DFT results

Within DFT-r2SCAN, pyrochlore Lu₂V₂O₇ in Fd3̄m is found to have a crystallographic density Dx of 7.72 g cm⁻³, an E_compound − E_competing phases of 45 meV per atom, a cohesive energy per atom of 6.66 eV per atom and a DOS at EF of 0.05 per eV per atom. orthorhombic Mn₅FeIr₃ in Cmcm was studied in DFT-r2SCAN, where its enthalpy of formation equals -0.33 eV per atom. Within DFT-r2SCAN, tetragonal Cu₂Zn₃O₄ in I4̄2m is found to have a calculated Eg^dir of 1.55 eV. Sr2YBiSe5 in P-1 was studied in DFT-r2SCAN, where its enthalpy of formation equals -1.77 eV per atom. Within PBEsol+DMFT at 600 K with a fixed double counting, paramagnetic, tetragonal TiNbVSn in P4/nmm (double counting: fixed, bands: pbesol, kelvin: 600) is found to have a calculated paramagnetic-phase band gap from dynamical mean-field theory of 0.0 eV, a DMFT mass enhancement of 1.40, a DMFT Sommerfeld coefficient Cel/T per formula unit of 6.8 mJ/(mol K²), a largest screened local moment along one axis from paramagnetic DMFT of 0.50 Bohr magnetons and a highest DMFT-calculated instantaneous local moment along the quantization axis of 2.04 Bohr magnetons. cubic TiSi₂N₄ in Fd3̄m was studied in DFT-r2SCAN, where its calculated Eg^dir equals 3.30 eV. hexagonal ZrNbMn₃Al in P6₃mc was studied in DFT-r2SCAN, where its largest local moment equals 3.13 Bohr magnetons, its magnetic polarization J equals 0.00 T, its magnitude of the spin polarization at the Fermi level equals 0.00 % and its ferromagnetic stabilization energy relative to the lowest competing magnetic order equals -135 meV per magnetic atom. LaSmSiO5 in C2/c was studied in DFT-r2SCAN, where its mean atomic volume equals 14.7 Å³/atom. Within DFT-r2SCAN, BaZn3O4 in P21 is found to have an enthalpy of formation of -1.93 eV per atom. Na3Os3Mo5O24 in R3 was studied in r²SCAN+U (remark: the magnetic order is undecided), where its largest local moment equals 0.75 Bohr magnetons, its magnetic polarization J equals 0.03 T, its magnitude of the spin polarization at the Fermi level equals 9 % and its ferromagnetic stabilization energy relative to the lowest competing magnetic order equals -39 meV per magnetic atom. Within DFT (LDA), ZrNb3Mn4Si4 in P-62m is found to have an enthalpy of formation of -0.61 eV per atom. Within DFT-r2SCAN, orthorhombic Mo₂PdCu in Pmm2 is found to have an enthalpy of formation of 0.13 eV per atom. Co2Sc2Se5 in Cm was studied in r²SCAN+rVV10, where its E_compound − E_competing phases equals 31 meV per atom. Within DFT-r2SCAN, tetragonal cadmium orthosilicate (Cd₂SiO₄) in I4/mmm is found to have a modulus of rigidity (G) of 82.6 GPa and a tensile modulus of 218 GPa. monoclinic WGa₉ in Cm was studied in DFT-r2SCAN, where its enthalpy of formation equals 0.03 eV per atom. trigonal Tl₂SnS₂(101̄2) surface in P3̄m1 was studied in DFT-PBEsol, where its specific surface energy equals 0.19 J/m2. Within DFT-r2SCAN, monoclinic (AsF₃)(BF₃) in P2₁/c is found to have an enthalpy of formation of -2.64 eV per atom. Within DFT-r2SCAN, cubic LiMnNiGe in F4̄3m is found to have a crystallographic density Dx of 6.53 g cm⁻³, an E_compound − E_competing phases of 9 meV per atom, a cohesive energy per atom of 3.68 eV per atom and a DOS at EF of 0.17 per eV per atom. tetragonal CsMoO₃F(001) surface in I4̄2m was studied in r²SCAN+rVV10 (remark: may be polar), where its specific surface energy equals 1.41 J/m2. Within DFT-r2SCAN, monoclinic Sr₂Zn₂SiN₄ in Pc is found to have a net magnetic moment μ of 0.00 μB per atom. Within DFT-r2SCAN, monoclinic CuZr₂O₅ in Cc is found to have an enthalpy of formation of -2.94 eV per atom. Within DFT-r2SCAN, Co3Rh4ZnAl4 in P4/mmm is found to have a crystallographic density Dx of 8.32 g cm⁻³, an E_compound − E_competing phases of 40 meV per atom, a cohesive energy per atom of 5.06 eV per atom and a DOS at EF of 0.43 per eV per atom. cubic cobalt ditelluride (CoTe₂) in Pa3̄ was studied in the RPA on formation and cohesion (on r²SCAN's orbitals), where its E_coh (RPA) equals 3.06 eV per atom. In experiments on CoTe2 (marcasite, Pnnm), the cohesive energy is 3.1 eV per atom (atomization enthalpy at 298 K, emf cell). Li4CaSeI4 in I4/mmm was studied in DFT-r2SCAN, where its bulk modulus equals 19 GPa.